With GGA-PBE, we obtain for a substitutional vanadium impurity at the Zr site in Zr2Ir [I4/mcm, #140] (substituted fraction x = 1/16) an average DOS within approximately ±0.4 eV of the Fermi level of 1.126 states/eV per atom.

With PW91, we obtain for a substitutional Nb impurity at the Ta site (NbTa) in hexagonal TaB2 (x_Nb = 25%) an average DOS within approximately ±0.4 eV of the Fermi level of 0.325 states/eV per atom.

With GGA-PBEsol, we obtain for a substitutional Mo impurity at the Nb site (MoNb) in Nb2CIn MAX phase (substituted fraction x = 1/16) an average DOS within approximately ±0.4 eV of the Fermi level of 0.448 states/eV per atom.

With optB88-vdW, we obtain for a neutral vacancy on the Nb sublattice (VNb) in HfNbS4 [P-3m1, #164] (24-atom host supercell) an average DOS within approximately ±0.4 eV of the Fermi level of 0.244 states/eV per atom.

Calculations on a neutral Ta interstitial in GaTa4Se8 [F-43m] (26-atom cell) with GGA-PBE yield an average DOS within approximately ±0.4 eV of the Fermi level of 0.369 states/eV per atom.

Calculations on neutral interstitial B (B_i) in B2 RuSi (32-atom host supercell) with GGA-PBEsol yield an average DOS within approximately ±0.4 eV of the Fermi level of 0.273 states/eV per atom.

Calculations on a neutral Se-on-S antisite (next to 3 Zr) in ZrPtS2Se2 [P3m1] (24-atom cell) with r²SCAN+D3(BJ) yield an average DOS within approximately ±0.4 eV of the Fermi level of 0.081 states/eV per atom.

Calculations on a sheet of Zr2Sn2S4Te3Se with GGA-PBEsol yield an average DOS within approximately ±0.4 eV of the Fermi level of 0.240 states/eV per atom.